With r²SCAN+U, we obtain for Mg12Cd2Zn4Ni3O21 (P-3m1) (remark: the magnetic order is undecided) a largest atomic moment of 1.70 μB, a magnetisation of 0.17 T and a lead of parallel spins over the best other order of 0.0 meV per magnetic atom.

Calculations on YCo4Ga8 (I4/mmm) with r2SCAN meta-GGA yield a formation energy of -0.29 eV/atom.